DFT results

r²SCAN gives tetragonal InPd14Y (space group P4/mmm) a D(E_F) of 0.91 per eV per atom.